At the HSE06 level, tetragonal Ge2PtZr2 (No. 127) shows a computed bandgap of 0.00 eV.

At the r2SCAN+rVV10 level, monoclinic PS2Te3Y6 (No. 12) shows a L* of 66, a redness (a*) of -1, a b* (CIELAB color) of 17 and a metric chroma C*_ab of 17.

At the r2SCAN+rVV10 level, orthorhombic AsLa2Si (No. 63) shows a B_0 of 69 GPa.

At the r2SCAN+rVV10 level, tetragonal AtBiO (No. 129) shows a mean Bader effective charge Q_B of Bi of 1.71 e, a mean Bader effective charge Q_B of O of -1.24 e and a mean Bader effective charge Q_B of At of -0.47 e.

According to r2SCAN, monoclinic La3Ni2Si4 (No. 12) has a mean ε2 over 800–2500 nm (interband only, no Drude term) of 32.

According to r2SCAN+rVV10, triclinic C9H12N2O6 (No. 1) has a mean Bader atomic volume of carbon of 6.6 Å3, a mean Bader atomic volume of hydrogen of 4.5 Å3, a mean Bader atomic volume of oxygen of 15.8 Å3 and a mean Bader atomic volume of nitrogen of 13.4 Å3.

At the r2SCAN level, monoclinic MoTaW4 (No. 11) (remark: metallic, and in good metals electrons carry most of the heat) shows a ratio of bulk modulus to shear modulus of 2.09, a P-wave velocity V_P of 5.25 km/s, a S-wave velocity V_S of 2.84 km/s, a Debye sound velocity v_D of 3.17 km/s, a Debye temp. of 373 K and a κ_min of 0.95 W m-1 K-1.

At the r2SCAN level, ScTiRu2 (P4/mmm) shows a Ti–Ru nearest-neighbor distance of 2.65 angstrom and a Sc–Ru nearest-neighbor distance of 2.77 angstrom.